| compound | space group | theory | mean atomic volume [Å^3/atom] |
|---|---|---|---|
| Ba4PdO6 | R-3c | HSEsol | 17 |
| Mg2Al2Se4S | P-3m1 | rev-vdW-DF2 | 23 |